{"compound": "Ru(C2H5)* dissociation to Ru(CH3CH)* + H* at the (10-11) surface of ruthenium", "method": "harmonic transition-state theory on rev-vdW-DF2", "remark": "this method missed its lab check on barriers", "lg(k_fwd/s⁻¹) at 200 °C": 6.9, "lg(k_fwd/s⁻¹) at 300 °C": 7.8, "lg(k_fwd/s⁻¹) at 400 °C": 8.4, "log10(k_rev/s⁻¹) at 300 °C, per site at unit coverages": 6.0}